DFT results

Compound & Symmetry & Method & Calculated minimum vertical gap between the valence and conduction bands [eV] \\
\hline
alpha-BaTi(PO$_4$)$_2$ & - & HSE06 hybrid DFT & 4.55 \\
monoclinic Tl$_2$MgZrS$_4$ & C2/c & HSE06 hybrid DFT & 1.59 \\
Hg6(PF6)Te4F3 & P3m1 & HSE06 hybrid DFT & 3.07 \\
orthorhombic Ba$_2$HfSbO$_6$ & Cmmm & r2SCAN meta-GGA & 2.04 \\
HgSO4 & Pmn21 & HSE06 hybrid DFT & 3.81 \\
orthorhombic KSnF$_3$ & Pnma & HSE06 hybrid DFT & 4.36 \\
orthorhombic Si$_2$SeS$_3$ & P222$_1$ & HSE06 hybrid DFT & 3.57 \\
Tl2VO2F3 & Cm & HSE06 hybrid DFT & 3.90 \\